Calculated properties

We ran LDA (VWN) on Co3Rh (Pm-3m) (in the unit cell of Ir3Rh) and found that its DOS near E_F (about ±0.2 eV) is 1.525 states/eV per atom, its mean magnitude of the group velocity on the Fermi surface is 2.747 10⁵ m/s, its spin polarization ratio near the Fermi energy is -65.31 % and its maximum spin magnetic moment on a single atom is 1.951 μB.

When B2 CoGa is calculated with DFT-LDA, the DOS near E_F (about ±0.2 eV) is 0.720 states/eV per atom, the mean magnitude of the group velocity on the Fermi surface is 2.677 10⁵ m/s, the intraband plasma frequency ω_p (isotropic average) is 4.297 eV and the ρ_0λ averaged over transport directions is 13.41 10⁻¹⁶ Ω m².

When LaYBi2 (R-3m) (+0.5% biaxial strain parallel to (10-10)) is calculated with r2SCAN+SOC, the DOS near E_F (about ±0.2 eV) is 0.151 states/eV per atom, the mean magnitude of the group velocity on the Fermi surface is 6.052 10⁵ m/s, the energy difference ΔE with respect to the unstrained lattice is 0.495 meV/atom and the mean in-plane stress (negative in compression) is 0.466 GPa.

We ran GGA-PBEsol on Ti4GaC2P (P-6m2) and found that its DOS near E_F (about ±0.2 eV) is 0.525 states/eV per atom, its G_Hill is 113.4 GPa, its polycrystalline Young's modulus (Hill) is 277.3 GPa, its elastic constant C11 is 297.7 GPa, its elastic constant C12 is 91.68 GPa and its elastic constant C13 is 104.7 GPa.

We ran GAM on BaMgZn2Al2 (P-3m1) and found that its DOS near E_F (about ±0.2 eV) is 0.446 states/eV per atom.

When MgPdCuGa (F-43m) is calculated with SG4, the DOS near E_F (about ±0.2 eV) is 0.299 states/eV per atom, the mean magnitude of the group velocity on the Fermi surface is 10.89 10⁵ m/s, the G_Hill is 36.17 GPa, the polycrystalline Young's modulus (Hill) is 98.64 GPa, the elastic constant C11 is 137.3 GPa and the elastic constant C12 is 112.2 GPa.

When WAg2Cu (I4/mmm) (on the lattice of WRh2Cu) is calculated with GGA-PBEsol, the DOS near E_F (about ±0.2 eV) is 0.706 states/eV per atom, the mean magnitude of the group velocity on the Fermi surface is 2.979 10⁵ m/s, the intraband plasma frequency ω_p (isotropic average) is 3.858 eV, the basal-plane Drude plasma energy ħω_p is 4.009 eV, the intraband plasma frequency ω_p (E ∥ c) is 3.538 eV and the ρ_0λ averaged over transport directions is 12.13 10⁻¹⁶ Ω m².

We ran optPBE-vdW on Cu2SnTe3 (Imm2) and found that its DOS near E_F (about ±0.2 eV) is 0.189 states/eV per atom.

We ran GGA-PBEsol on BaZnIn (C2/m) and found that its DOS near E_F (about ±0.2 eV) is 0.781 states/eV per atom, its G_Hill is 15.63 GPa, its polycrystalline Young's modulus (Hill) is 40.18 GPa, its intraband plasma frequency ω_p (isotropic average) is 3.543 eV, its ρ_0λ averaged over transport directions is 17.21 10⁻¹⁶ Ω m² and its Poisson's ratio (Hill) is 0.286.

When TaRh2 (Cmcm) is calculated with HSE, the DOS near E_F (about ±0.2 eV) is 0.429 states/eV per atom.

We ran HSE06+D3(BJ) on PtSnTe3S (P3m1) (+1% strain applied along the [11-20] axis) and found that its DOS near E_F (about ±0.2 eV) is 0.380 states/eV per atom, its energy difference ΔE with respect to the unstrained lattice is 0.502 meV/atom and its tension-positive uniaxial stress is 0.678 GPa.

When Mg2Y2LuIn (P-3m1) is calculated with OFR2, the DOS near E_F (about ±0.2 eV) is 0.778 states/eV per atom.

When NiAs-type IrSn (P6_3/mmc) (at 6 GPa) is calculated with r2SCAN+SOC, the DOS near E_F (about ±0.2 eV) is 0.405 states/eV per atom and the mean magnitude of the group velocity on the Fermi surface is 7.327 10⁵ m/s.

We ran r²SCAN on Zn3Si5 (R-3m) and found that its DOS near E_F (about ±0.2 eV) is 0.330 states/eV per atom.

When V4Ir (C2/m) is calculated with HSE, the DOS near E_F (about ±0.2 eV) is 0.425 states/eV per atom.

When ZrVAg (P4/nmm) (at 7.5 GPa) is calculated with r2SCAN-L, the DOS near E_F (about ±0.2 eV) is 0.804 states/eV per atom.

We ran GGA-PBEsol on BaPdSb (P-6m2) (in the unit cell of BaPdAs) and found that its DOS near E_F (about ±0.2 eV) is 0.602 states/eV per atom, its mean magnitude of the group velocity on the Fermi surface is 4.704 10⁵ m/s, its intraband plasma frequency ω_p (isotropic average) is 4.487 eV, its basal-plane Drude plasma energy ħω_p is 5.375 eV, its intraband plasma frequency ω_p (E ∥ c) is 1.615 eV and its ρ_0λ averaged over transport directions is 16.82 10⁻¹⁶ Ω m².

When Au3Zn (P-6m2) is calculated with HSE, the DOS near E_F (about ±0.2 eV) is 0.235 states/eV per atom and the mean magnitude of the group velocity on the Fermi surface is 12.29 10⁵ m/s.

We ran HSE on Mg2AgZn2Hg (C2/m) (+0.75% biaxial strain parallel to (001)) and found that its DOS near E_F (about ±0.2 eV) is 0.233 states/eV per atom and its mean in-plane stress (negative in compression) is 1.072 GPa.

When TiZnGa (P-6m2) is calculated with LDA (VWN), the DOS near E_F (about ±0.2 eV) is 0.448 states/eV per atom and the mean magnitude of the group velocity on the Fermi surface is 3.421 10⁵ m/s.

When CaLaCu (Cmcm) is calculated with optB86b-vdW, the DOS near E_F (about ±0.2 eV) is 1.143 states/eV per atom.

When LaNiGe (P-6m2) is calculated with r²SCAN, the DOS near E_F (about ±0.2 eV) is 0.859 states/eV per atom, the mean magnitude of the group velocity on the Fermi surface is 3.173 10⁵ m/s, the intraband plasma frequency ω_p (isotropic average) is 3.949 eV, the basal-plane Drude plasma energy ħω_p is 4.606 eV, the intraband plasma frequency ω_p (E ∥ c) is 2.086 eV and the ρ_0λ averaged over transport directions is 13.84 10⁻¹⁶ Ω m².

We ran r2SCAN+SOC on TaNb (Cmme) (in the unit cell of TaW) and found that its DOS near E_F (about ±0.2 eV) is 1.302 states/eV per atom and its mean magnitude of the group velocity on the Fermi surface is 4.673 10⁵ m/s.

When NbTaV (Imma) (+1.5% shear strain between [100] and [001]) is calculated with r²SCAN, the DOS near E_F (about ±0.2 eV) is 1.256 states/eV per atom, the energy difference ΔE with respect to the unstrained lattice is 0.534 meV/atom and the shear stress is 0.668 GPa.

When ZrTiPd (P4/nmm) (+0.8% biaxial strain parallel to (001)) is calculated with GGA-PBEsol, the DOS near E_F (about ±0.2 eV) is 0.789 states/eV per atom, the energy difference ΔE with respect to the unstrained lattice is 0.421 meV/atom and the mean in-plane stress (negative in compression) is 0.944 GPa.

We ran r2SCAN+D3(BJ)-ATM on WVSiN (Pmm2) and found that its DOS near E_F (about ±0.2 eV) is 0.514 states/eV per atom, its mean magnitude of the group velocity on the Fermi surface is 2.979 10⁵ m/s, its intraband plasma frequency ω_p (isotropic average) is 3.454 eV and its ρ_0λ averaged over transport directions is 15.63 10⁻¹⁶ Ω m².

We ran DFT-LDA on YNiSb (P6_3/mmc) (in the unit cell of YNiAs) and found that its DOS near E_F (about ±0.2 eV) is 0.457 states/eV per atom and its maximum spin magnetic moment on a single atom is 0.000 μB.

We ran MS-PBEl on ZrIr2As2 (I4/mmm) and found that its DOS near E_F (about ±0.2 eV) is 0.409 states/eV per atom.

When tetragonal SrCuO2 ((001) in-plane biaxial strain of +1.6%, no out-of-plane cell relaxation) is calculated with LAK, the DOS near E_F (about ±0.2 eV) is 0.182 states/eV per atom and the mean magnitude of the group velocity on the Fermi surface is 6.684 10⁵ m/s.

We ran HSE on WTi3 (Cmmm) and found that its DOS near E_F (about ±0.2 eV) is 1.271 states/eV per atom and its mean magnitude of the group velocity on the Fermi surface is 2.850 10⁵ m/s.

When Ta2AlC MAX phase (-2.4% biaxial strain parallel to (10-10)) is calculated with r²SCAN, the DOS near E_F (about ±0.2 eV) is 0.292 states/eV per atom, the energy difference ΔE with respect to the unstrained lattice is 21.15 meV/atom and the mean in-plane stress (negative in compression) is -10.24 GPa.

We ran rev-vdW-DF2 on CuHf2As3 (P-4m2) and found that its DOS near E_F (about ±0.2 eV) is 0.360 states/eV per atom.